amorphous SiO$_{2}$ surface at a coverage of 4.1 Si-CH$_{3}$ groups per nm², C atom (in C2H4O; bonded to H, O and C, and to C of the surface) of reacted MeCHO (turned into C3H7O (with CH3 from the slab, on Si)), adsorption density 0.69 nm⁻²; PBEsol ΔSCF on r2SCAN+rVV10 geometries (remark: its lab check passed, but had no case like this; one small patch, and a learned potential made the glass; other products may be lower); C 1s BE (vs. E$_{vac}$ of the adsorbate-free surface, one-point calibration to experiment) 291.23 eV
Ti$_{2}$Be$_{17}$ [R-3m, #166], DFT-r2SCAN optimised crystal structure; HSE; average carrier speed at the Fermi level 6.25 ×10⁵ m/s
m-ZrO$_{2}$, N$_{\mathrm{O}}$-Vac$_{\mathrm{O}}$, lowest-energy structure on the migration pathway; HSE (remark: a rival form or path lies close; not checked against measurements); relaxation volume of the defect with charge -1, electron chemical potential at the VBM 1.0 Å3; trace of the relaxation volume tensor for q = -1, E$_{F}$ at the CBM 1.5 Å3
YAu [Cmcm, #63], at the r2SCAN equilibrium geometry, lattice constants ordered a < c < b; LAK + Boltzmann transport with a constant relaxation time (remark: the same calculation in r2SCAN missed its lab check on Hall coefficients for a constant mean free path; the mean Hall coefficient's sign depends on the scattering that is assumed); ordinary R$_{H}$ (B ∥ a, B → 0, 295 K) -5.98 ×10⁻¹⁰ m³/C; ordinary Hall effect (OHE) coefficient in a weak b-axis magnetic field at 295 K (negative for electrons) 0.280 ×10⁻¹⁰ m³/C; ordinary weak-field Hall coefficient at 295 K with the field along the c axis (negative for electron-like carriers) 5.08 ×10⁻¹⁰ m³/C; direction-averaged ordinary low-field Hall coefficient R$_{H}$ at 295 K (negative for electrons) -0.208 ×10⁻¹⁰ m³/C
gaseous (1,5-cyclooctadiene)dimethylplatinum (PtMe2(cod)), C atom (bonded to 2 H and 2 C; one of 4 alike), in the isolated-molecule limit; r2SCAN ΔSCF on r2SCAN+rVV10 geometries (remark: its lab check passed, but lacked some of these elements); binding energy E$_{b}$ of the carbon 1s level with respect to the vacuum level on a scale anchored to one measured peak 290.64 eV; C 1s BE shift from C with 4 bonded H neighbors in CH$_{4}$ vapor -0.21 eV; initial-state component of the C 1s binding energy shift with respect to C coordinated by 4 H atoms in gaseous CH$_{4}$ 0.92 eV; screening contribution to the C 1s binding energy shift with respect to C bound to 4 H atoms in gaseous CH$_{4}$ -1.13 eV
amorphous In-Ga-Zn-O (In:Ga:Zn = 2:3:1), O atom (neighbours Zn at 1.93 Å (which has 4 O), In at 2.09 Å (5 O), In at 2.23 Å (6 O); H at 2.02 Å; 2.02 Å from the defect) with the most spin in its sphere at interstitial H (charge 0; as H on metal; nearest metals Zn at 1.8 Å, Ga at 2.2 Å, In at 2.5 Å, Ga at 3.2 Å and Ga at 3.4 Å); r²SCAN (remark: a learned potential made the glass; the structure isn't a minimum in HSE06; this form is never the stable one in HSE06); spin-up minus spin-down s-electron count in the atomic PAW sphere 0.010 electrons; α minus β p-electron population in the atom's PAW sphere 0.278 electrons
HfZrO$_{4}$ [Pc, #7], N$_{\mathrm{O}}$-Si$_{\mathrm{Hf}}$, polar orthorhombic phase, Hf and Zr in alternate (001) planes, charge -1, on the O site with 2 Hf at 2.12 to 2.24 Å and 2 Zr at 2.15 to 2.26 Å, atom: N with 1 Si at 1.67 Å, 2 Zr at 2.21 to 2.27 Å and 1 Hf at 2.23 Å, part of the defect; PBEsol ΔSCF on r2SCAN geometries (remark: such values missed their lab check); N 1s BE shift referenced to the nitrogen-on-oxygen defect with charge -1 0.72 eV
surface-fluorinated rutile-type SnO$_{2}$(110) with an areal F density of 9.3 nm⁻², reaction Sn(acac)* + F* + Hacac(g) → Sn(acac)2* + HF(g) at a top Sn atom (originally bonded to 5 O and 1 F), 1.29 nm² surface cell; r2SCAN+rVV10 (remark: not checked against measurements; a state may be metastable; sensitive to the slab's thickness); reaction energy for uptake of the ligand 0.98 eV